Computed values

Calculations on B2 TiAu (Pm-3m) with r2SCAN (remark: doubtful: it includes the strain energy of another functional's geometry) yield an enthalpy of formation of -0.32 eV atom⁻¹.

Calculations on AuNiZn2 (Fm-3m, no. 225) with PW91 yield a volume of 14.2 A^3/atom.

With LDA (VWN), we obtain for CoCu (P-6m2, no. 187) (biaxial ε∥ = +0.75%, (10-10) plane) a computed electronic band gap of 0.00 eV.

With PBE+rVV10L, we obtain for ilmenite-type zinc metasilicate (R-3, no. 148) a computed electronic band gap of 3.65 eV.

Calculations on Fe3Co2Cu7 (P-4m2) (on the lattice of Fe3Co2Ni7) with RPBE yield a N(E) within ~0.4 eV of EF of 0.811 states/eV per atom, a spin polarization near the Fermi level of -63.40 % and a largest atomic spin magnetic moment of 2.668 Bohr magnetons.

With PBE, we obtain for Fe5Co2 (Fmmm, no. 69) (biaxial ε∥ = -1.2%, (001) plane) a longest Fe–neighbour distance in the first coordination sphere of 2.478 Å and a perpendicular strain ε⊥ along the (001) normal of 0.826 %.

Calculations on CdZn2S2Se (I-4m2, no. 119) with PBEsol (remark: doubtful) yield an average high-frequency dielectric constant of 6.698 and a directionally averaged long-wavelength refractive index of 2.588.

With PBEsol, we obtain for Mg2AsCl (R3m, no. 160) a volume of 25.9 A^3/atom.

Calculations on Pb6S5Se (C2/m, no. 12) with PET-OMat-S (machine-learned potential) yield a bulk modulus B of 49 GPa.

Calculations on ordered NiHf0.5Ti0.5O3 (R3, no. 146) with PET-OMat-S (machine-learned potential) yield a volume of 10.9 A^3/atom.

Calculations on a two-dimensional (2D) nanosheet of platinum disulfide (PtS2) with PBE yield an ionisation energy of 6.37 eV.

With PBEsol, we obtain for Na2TiMoO6 (R3) (+3% biaxial strain in the (0001) plane) (remark: doubtful) a directional harmonic mean hole mass ⟨1/mh*⟩⁻¹ of 2.111 m₀.

With PBE, we obtain for niobium carbide (NbC) (P6_3/mmc, no. 194) an enthalpy of formation of -0.47 eV atom⁻¹. Experimentally, NbC (Fm-3m) has a formation enthalpy of -140.7 kJ/mol (298 K).

Calculations on KNbS3 (R3m) with revPBE yield a computed electronic band gap of 0.66 eV.

With PBEsol, we obtain for ordered PbS0.8Se0.2 (I-4m2, no. 119) a volume of 35.8 A^3/atom.

With EAM (force field), we obtain for TaW (Cmmm, no. 65) ([100] axis strained uniaxially by -3%) (remark: without LO-TO splitting) a highest phonon wavenumber at q = 0 (without LO–TO splitting) of 201 cm⁻¹.